TiSSe [I212121]
functional: DFT-PBEsol
volume: 26 Å³/atom

SnGeS2 [P4/mmm]
functional: SevenNet-l3i5 (machine-learned potential)
remark: without LO-TO splitting
highest zone-center phonon: 133 cm-1

Ga5P3As2 [C2]
functional: SevenNet-0 (machine-learned potential)
volume: 22 Å³/atom

IrRhGe4 [P4/mmm]
functional: DFT-r2SCAN
density of states within about 0.2 eV of the Fermi level: 0.377 states/eV per atom

Y5AgSe8 [I-4]
functional: DFT-PBEsol
calculated smallest direct gap: 1.609 eV

tetragonal AgGaS2
functional: SCAN
electron effective mass: 0.17 m_e

Mg3CdPbSeTe4 [Cm]
functional: GAM
calculated smallest direct gap: 1.893 eV

PbNiO3 [Pm-3m]
functional: DFT-HSE06
volume: 11 Å³/atom

Re2AlGaSi2 [I-4m2]
functional: DFT-r2SCAN
electron effective mass: 0.51 m_e

CaCo2Ga2 [I4/mmm], lattice fixed to that of CaCo2Si2
functional: PET-OMat-S (machine-learned potential)
bulk modulus: 138 GPa

CsBrCl2 [P63/mmc], (0001) in-plane biaxial strain of +2%
functional: DFT-PBEsol
volume: 50 Å³/atom

V4TiC5 [R-3m], (0001) in-plane biaxial strain of +1%
functional: DFT-r2SCAN
strain normal to the (0001) plane: -0.530 %

LaCoGe [I41md]
functional: DFT-r2SCAN
bulk modulus: 97 GPa

YSc2GaC [P4/mmm]
functional: WC
remark: doubtful: it includes the strain energy of another functional's geometry
formation energy: -0.6 eV/atom

Mo3S4Te2 [P3m1], -3% biaxial strain in the (0001) plane, other dimensions held
functional: r²SCAN+D3(BJ)
energy relative to the unstrained cell: 30.85 meV/atom
mean in-plane stress, positive in tension: -8.271 GPa

VReSe4 [Cm]
functional: r²SCAN+D3(BJ)
density of states within about 0.2 eV of the Fermi level: 0.281 states/eV per atom

Mg3CdZn3O7 [R3m], (0001) in-plane biaxial strain of -1.2%
functional: DFT-PBEsol
hole mass (harmonic mean over directions): 0.594 m_e
energy relative to the unstrained cell: 2.749 meV/atom
mean in-plane stress, positive in tension: -2.775 GPa

InAl2As3 [Cm], ordered variant in Cm
functional: DFT-HSE06
calculated band gap: 1.9 eV

ScAlBr6 [Fm-3m]
functional: DFT-PBEsol
electron effective mass: 0.49 m_e

FeCo4Ga3 [P4/mmm]
functional: DFT-r2SCAN
magnetic moment: 0.7 μB/atom

AgLaPt2Al2 [P-3m1], lattice fixed to that of MgLaPt2Al2
functional: DFT-r2SCAN
mean distance to the nearest neighbour: 2.710 Å
mean distance from the Ag site to its 12 nearest neighbours: 2.860 Å

InGa6N5As2 [R3m]
functional: DFT-r2SCAN
density: 6.009 g/cm³
mean distance to the nearest neighbour: 2.045 Å
lattice constant a: 3.233 Å
lattice constant c: 68.98 Å
mean distance from the N site to its 4 nearest neighbours: 1.991 Å

NbS2 [Pa-3]
functional: GFN1-xTB (tight binding)
remark: doubtful: this method may have relaxed the cell to another structure than the given one
density of states within about 0.4 eV of the Fermi level: 2.244 states/eV per atom
energy relative to the R3m structure: 2.98 meV/atom

Rb4In4Po3Te [Cm]
functional: PET-MAD-S 1.6 (machine-learned potential)
volume: 41 Å³/atom

YSeS [Cm]
functional: DFT-r2SCAN
electron effective mass: 0.42 m_e

HoCsSe2 [R-3m]
functional: DFT-r2SCAN
largest spin moment on one atom: 3.845 μB

HfNb2P [Cmcm], at 5 GPa
functional: MACE-MPA-0 (machine-learned potential)
volume: 17 Å³/atom

Mg2HfIn [P4/mmm]
functional: DFT (LDA)
density of states within about 0.2 eV of the Fermi level: 0.458 states/eV per atom
mean Fermi velocity: 4.976 10⁵ m/s

A15 Nb3Sn [Pm-3n]
functional: v2-sregTM
density of states within about 0.2 eV of the Fermi level: 1.499 states/eV per atom

MgK2SiSe4 [I-42m]
functional: PET-OMat-S (machine-learned potential)
formation energy: -0.9 eV/atom

RbMgCrBr6 [P312]
functional: DFT-HSE06
magnetic moment: 0.3 μB/atom

Pd6NiGa [P4/mmm]
functional: optPBE-vdW
density of states within about 0.2 eV of the Fermi level: 1.613 states/eV per atom